First-principles data

## gas-phase reaction Co2(CO)8 → Co2(CO)7 + CO
ωB97M-V//PBE0-D3(BJ) results
remark: not checked against measurements; unsure, as CCSD(T) disagrees; a ground state's spin is unsure
ΔH_rxn at 298 K: 34.0 kJ mol⁻¹

## M-phase (P21/c) Hf0.5Zr0.5O2 (011) film with 8 layers of metal ions and vacuum on both sides, bare, with alternating planes of hafnium and zirconium
r2SCAN+rVV10 results
remark: not checked against measurements; the k-mesh can miss a band edge
ionisation energy (mean of both faces): 6.29 eV
average electron affinity (EA) of the top and bottom surfaces: 2.09 eV
theoretical bandgap (counting any surface states): 4.20 eV

## reaction IrCp(CO)* → Ir(Cp)* + CO* on Ir(211)
harmonic transition-state theory on RPBE//rev-vdW-DF2 results
log₁₀ of the forward rate constant k_f (s⁻¹) at 200 °C: 7.5
log₁₀ of the forward rate constant k_f (s⁻¹) at 300 °C: 8.5
log₁₀ of the forward rate constant k_f (s⁻¹) at 400 °C: 9.2
log10 k_b (s⁻¹ per site, unit coverages) at 300 °C: 1.6

## second activated complex formed as H3PO4 splits the gallium–phosphorus bond of GaCl2(H2O)-PH2 (a cluster mimicking GaP) in aqueous solution, 3 further explicit waters, etchant at 1 mol/L, a path on which the metal first binds the new group; at this point: 2 H transfers
ωB97M-V/SMD//B3LYP-D4 results
Ga-P Wiberg bond order (bond to the leaving group): 0.81
IAO charge on the central Ga atom: 0.83 e
charge of the departing P atom in the intrinsic atomic orbital basis: 0.06 e

## bare RuAl(110), surface Ru atom (bonded to H, 6 Al and 4 Ru, and to B of the adsorbate; 0.1 Å above the adsorbate-free surface's top heavy atom; one of 2 alike) beside intact adsorbed BH3, coverage 1.00 per nm²
r2SCAN ΔSCF on r2SCAN+rVV10 geometries results
remark: its lab check passed, but had no case like this; partly dissociated, with a bond stretched by over 18%; its calibration, in a metal, may not carry over
Ru 3d5/2 core-level binding energy (CLBE, Fermi-level reference, aligned to one measured peak): 279.05 eV

## gas-phase EI fragmentation SiH2ClBr + e⁻ → [SiHClBr]⁺ + H + 2e⁻
r2SCAN-D4//ωB97X-D3(BJ) results
remark: not checked against measurements
reaction threshold energy from thermochemistry at 0 K: 11.46 eV

## a Si dangling bond (backed by three Si) near the interface of ZrO2/SiO2 on Si(001), 0.6 Å into the Si from interface 1, the upper (001) face of Si against SiO2
DFT-r2SCAN results
remark: one site in one model; the same calculation in HSE06 failed its lab check
U_eff = E(q+1) + E(q−1) − 2E(q) at q = 0: 0.71 eV

## ferroelectric o-phase (Pca21) Hf0.5Zr0.5O2 (001) layer between two grounded W (110) contacts, single-domain ordered alloy film of 8 cation planes, atomically sharp contacts to bcc tungsten strained to match it, P with respect to cubic fluorite, 1/2 additional fluorine per outermost cation at the upper contact, polarized toward the lower contact
PBEsol on r2SCAN+rVV10 geometries results
remark: not checked against measurements
out-of-plane internal field E_int in the film (positive if parallel to the polarization): 2.3 MV/cm

## gaseous CrCl4, name: chromium tetrachloride
ωB97M-V//ωB97X-D3(BJ) results
remark: not checked against measurements; unsure, as CCSD(T) disagrees
vertical ionization energy: 10.78 eV
adiabatic ionization energy: 10.60 eV
EA (adiabatic): 4.32 eV

## nickel monoaluminide (NiAl) (space group Pm-3m), free-standing [111] nanowire (d = 0.85 nm), Al12Ni12 per period, 24 atoms in total
PBEsol on rescaled r2SCAN geometries results
N(E_F): 0.523 states/(eV atom)

## hydroxylated bixbyite In2O3(111), with 3.4 bridging OH per nm², after replacing 1.1 OH per nm² by F, reaction OH(surface) + HF(g) → F(surface) + H2O(g), 1.78 nm² cell
RPBE//r2SCAN+rVV10 results
remark: not checked against measurements
ΔE_r averaged over coverage from 0 to this value: -0.48 eV
coverage-averaged reaction energy, 0.6 nm⁻² → this coverage: -0.47 eV

## HBr adsorbed on bare hexagonal La2O3(0001), coverage 0.83 per nm², intact
ωB97M-V//r2SCAN+rVV10 results
remark: not checked against measurements; at best metastable, as a reacted form is lower in r2SCAN+rVV10
adsorbate binding energy E_b (more negative = stronger binding): -0.30 eV

## defect-pyrochlore SrGeO3, stress-free
r2SCAN+rVV10 results
remark: not checked against measurements; the defect-pyrochlore cell's phonons weren't tested
ΔE vs. perovskite: 1568.9 meV per formula unit

## tetragonal (P42/nmc) HfO2 co-doped with 3.12 at.% Lu and 3.12 at.% Nb (cation basis), cell and ions relaxed to zero stress, single Hf30LuNbO64 SQS cell
DFT-r2SCAN results
remark: not checked against measurements; the atoms moved further after the cell was relaxed, which leaves some stress
orientationally averaged ε_∞: 4.75

## COS adsorbed on the clean Co(0001) surface, intact molecule, surface coverage 1.19 nm^-2
r2SCAN+rVV10 results
remark: at best metastable, as a reacted form is lower in r2SCAN+rVV10
net QTAIM charge of the adsorbate: -0.04 e
change in work function on adsorption (ΔΦ): -0.46 eV
absolute net spin population of the adsorbate from Hirshfeld analysis: 0.04 Bohr magnetons

## the aqueous cleavage of the Si-N bond of Si(NHSiH3)2(NH2)-NHSiH3 (a cluster model of silicon nitride) by F⁻, 3 further explicit waters, etchant at 1 mol/L, associative path
ωB97M-V/SMD//B3LYP-D4 results
remark: this method missed its lab check
relative free energy of the product complex (PC) at 25 °C, with the sum of the isolated reactants set to zero: 0.3 kJ mol⁻¹

## aqueous Ge–Ge bond scission in the Ge model cluster GeH2(OH)–GeH3 by HF, associative attack at 1 molar etchant, with 3 more water molecules included explicitly
PBE0-D3(BJ)/SMD//B3LYP-D4 results
remark: this method missed its lab check; no saddle was found, so a constrained structure stands in for it; in ωB97M-V/SMD it lies below a neighboring minimum, so is no barrier from that side
ΔG(separated reactants → TS2) for Ge–Ge bond cleavage at 25 °C: 139.1 kJ mol⁻¹

## PdF3 + F⁺ + 2e⁻ channel in the electron ionization of gas-phase PdF4
CCSD(T)//ωB97X-D3(BJ) results
remark: not checked against measurements
reaction threshold energy from thermochemistry at 0 K: 18.78 eV

## two-atom system of uncharged Y and Mo in free space, pair energy minus the sum of the isolated-atom energies, lowest state found
scalar-relativistic r2SCAN results
remark: not checked against measurements
E_int at R = 2.2 Å: -1.444 eV

## zinc-blende aluminum arsenide (space group F-43m), germanium dopant on an aluminum site (Ge_Al), lowest formation energy configuration for each q
DD-r2SCAN results
remark: not checked against measurements
defect relaxation volume for q = 0: 5.1 Å3
strain derivative of the formation energy in charge state 0 under tensile biaxial strain in the (001) plane: -26 meV/%
slope of defect formation energy vs. axial tensile strain, uniaxial stress in the [110] direction, q = 0: -13 meV/%

## gaseous Ti(nPr)Cl3
PBE0-D3(BJ) results
interatomic distance between the central titanium atom and the carbon atom of the ligand: 2.019 Å
interatomic distance between the central titanium atom and the chlorine atom of the ligand: 2.183 Å
intrinsic atomic orbital charge on the central Ti: 1.24 e
q_Bader(Ti), central atom: 2.00 e

## thermal ALD cycle Mo(C6H6)2 → purge → SiH2Cl2 → purge for Mo3Si on the Si-terminated (110) surface of Mo3Si, doses: 10 Pa for 2 s then 100 Pa for 10 s, with 5 s purges
a mean-field microkinetic model on r2SCAN+rVV10//rev-vdW-DF2 (worse than guessing on published processes) results
remark: this model missed its lab check; the model has no sink for the precursor's carbon, so any that stays limits growth; no growth of Mo3Si, with solid SiC favoured; that may be false, as this functional puts deposition too far uphill; the lack of growth may be false, as a ligand can't leave in the model
net number of Mo atoms deposited per unit area per cycle at 100 °C: 0.00 atoms/nm²
net number of Si atoms deposited per unit area per cycle at 100 °C: 0.00 atoms/nm²
net number of Mo atoms deposited per unit area per cycle at 200 °C: 0.00 atoms/nm²
net number of Si atoms deposited per unit area per cycle at 200 °C: 0.00 atoms/nm²

## Si:Bi (Fd-3m, [Bi] = 7.7×10²⁰ cm⁻³, 1.56% of Si sites), periodically doped with neutral impurities, r2SCAN cell parameters from before doping, excluding SOC
HSE06 on r2SCAN geometries results
remark: not checked against measurements
ratio of free-electron concentration to dopant concentration: 1
theoretical band gap of the pristine host: 1.142 eV

## CH2OH_ads on rhodium (211)
RPBE//rev-vdW-DF2 results
remark: the same calculation in rev-vdW-DF2 missed its lab check
formation energy taking CH4(g), H2O(g) and H2(g) as reference states: 1.35 eV